Computed values

Crystal	Space group	Case	Functional	Remark	²⁹Si a_iso [MHz]	Silicon-29 dipolar hyperfine coupling constant (A∥ − A_iso)/2 [MHz]
diamond cubic Si	Fd-3m	Co on Si's site, charge 0, spin 1/2, about C3v symmetry, nucleus: Si with 1 Co at 2.33 Å and 3 Si at 2.34 to 2.38 Å, 2.33 Å from the atom with the most spin, mean of 3 alike	DD-PBE0 on HSE06 geometries	not fully relaxed; may be spin-contaminated; the isotropic part lacks core polarization	38.2	6.93
4H-silicon carbide	-	(Vac_{Si} + C_{Si}) complex, 4H polytype, charge -2, spin 1, on the hexagonal site of Si and the quasi-cubic site of Si, about C1 symmetry, nucleus: Si with 4 C at 1.82 to 1.91 Å, 3.78 Å from the atom with the most spin	DD-PBE0 on HSE06 geometries	the isotropic part lacks core polarization	13.1	0.31
β-Si3N4	P63/m	As on Si's site, charge -2, spin 1/2, about C1 symmetry, nucleus: Si with 4 N at 1.70 to 1.75 Å, 2.7 Å from the atom with the most spin	r2SCAN on HSE06 geometries	this charge is never the stable one; the isotropic part lacks core polarization	-13.0	-1.44
α-quartz silica	P3₂21, no. 154	(Fᵢ + F_{O}) complex, charge -1, spin 1/2, about C1 symmetry, nucleus: Si with 3 O at 1.63 to 1.65 Å, with the most spin	r2SCAN on HSE06 geometries	this charge is never the stable one; the isotropic part lacks core polarization	-1252	-53.5